Calculated properties

Hf$_{2}$ZrGa$_{2}$ (No. 127) by r²SCAN => Fermi-level density of states g(E$_{F}$) in the presence of SOC 0.72 per eV per atom
C$_{6}$H$_{8}$NNaO$_{5}$ (No. 46) by r²SCAN+rVV10 => CBM effective mass 3.60 m_e